First-principles data

| crystal | space group | functional | result |
|---|---|---|---|
| HfCsCl14 | P1 | r2SCAN+rVV10 | mean Bader basin volume V_Bader of Cs 36.3 Å^3; mean Bader basin volume V_Bader of Hf 11.6 Å^3; mean Bader basin volume V_Bader of Cl 29.7 Å^3 |
| NiAgNa2Br6 | P1 | r2SCAN+U+rVV10 | mean Bader basin volume V_Bader of Na 9.7 Å^3; mean Bader basin volume V_Bader of Ag 18.2 Å^3; mean Bader basin volume V_Bader of Ni 11.3 Å^3; mean Bader basin volume V_Bader of Br 35.0 Å^3 |
| OsYRa2O6 | Fm-3m | r2SCAN meta-GGA | mean Bader basin volume V_Bader of Ra 24.9 Å^3; mean Bader basin volume V_Bader of Y 12.0 Å^3; mean Bader basin volume V_Bader of Os 10.6 Å^3; mean Bader basin volume V_Bader of O 13.1 Å^3 |
| Al5Zn6Ag | C2/m | r2SCAN meta-GGA | mean Bader basin volume V_Bader of Ag 19.9 Å^3; mean Bader basin volume V_Bader of Zn 16.1 Å^3; mean Bader basin volume V_Bader of Al 13.6 Å^3 |